Computed values

Formula & Symmetry & Theory & Ratio of absorption cross-section to particle volume for a small sphere suspended in water at wavelengths of 400 to 700 nm [μm²/μm³] & Ratio of absorption cross-section to particle volume for a small sphere suspended in water at wavelengths of 700 to 1350 nm [μm²/μm³] \\
\hline
Sm2Pt6P3 & I4_1/amd, No. 141 & DFT (r2SCAN) & 16 & 6.8 \\
Y2In5Ge & Pmmm, No. 47 & DFT (r2SCAN) & 12 & 3.4 \\
Fe4Co2SnSi & P-4m2 & DFT (r2SCAN) & 16 & 6.0 \\
Y2Ag & Cmcm & DFT (r2SCAN) & 25 & 7.5 \\
Tm3Sb & P4_2/n, No. 86 & r²SCAN+rVV10 & 21 & 6.9 \\
YAgZnAl & F-43m & DFT (r2SCAN) & 14 & 6.1 \\
Ac4Ir2S & R-3m, No. 166 & r²SCAN+rVV10 & 17 & 6.3 \\
Sr2InGa2 & C2/m, No. 12 & DFT (r2SCAN) & 14 & 4.7 \\
SrY3S4 & Cmmm, No. 65 & DFT (r2SCAN) & 53 & 5.7 \\
MnPd6As & P4/mmm & DFT (r2SCAN) & 12 & 3.9 \\
ScZr2Ru4Al & R-3m, No. 166 & DFT (r2SCAN) & 9.7 & 7.0 \\
ZrRh2Pt & P4/mmm, No. 123 & DFT (r2SCAN) & 8.2 & 4.7 \\
La2Pt4AsP3 & P-4m2, No. 115 & DFT (r2SCAN) & 15 & 7.7 \\
Sc3Cu2Ga2 & Immm, No. 71 & DFT (r2SCAN) & 24 & 5.3 \\
CoRh3 & Imm2, No. 44 & DFT (r2SCAN) & 7.8 & 2.3 \\
Y6InAl5 & Immm, No. 71 & DFT (r2SCAN) & 12 & 2.8 \\
Ca2Ga5Sn & Cmcm, No. 63 & DFT (r2SCAN) & 11 & 4.2 \\
LaPt4Zn2Al & R-3m & DFT (r2SCAN) & 21 & 4.0 \\
La4SnTe2Se & P2/m & r²SCAN+rVV10 & 17 & 13 \\
YZrPSe & R3m, No. 160 & DFT (r2SCAN) & 20 & 7.9 \\
Pt2ZnAl & P4/mmm & DFT (r2SCAN) & 19 & 6.5 \\
V5W2Al & I4/mmm, No. 139 & DFT (r2SCAN) & 11 & 3.7 \\
Sc4PtZn3 & P4/mmm, No. 123 & DFT (r2SCAN) & 21 & 7.6 \\
ScZrRhPd & F-43m, No. 216 & DFT (r2SCAN) & 23 & 6.2 \\
Ca4Pt3Au & P4/mmm & DFT (r2SCAN) & 28 & 4.0 \\
Ca2MgIn9 & P4/mmm & DFT (r2SCAN) & 8.0 & 1.6 \\
Ta2IrGa3 & P63/mmc & DFT (r2SCAN) & 12 & 5.3 \\
SrCoPH & P4/nmm & DFT (r2SCAN) & 20 & 9.5 \\
Sr2GaSnP & P2_1/m, No. 11 & r²SCAN+rVV10 & 14 & 3.8 \\
MgZr5Zn4 & P4/mmm, No. 123 & DFT (r2SCAN) & 13 & 4.4 \\
W3CrB3 & Cmcm & DFT (r2SCAN) & 14 & 3.6 \\
VMo5Al2 & P-4m2, No. 115 & DFT (r2SCAN) & 9.0 & 3.3 \\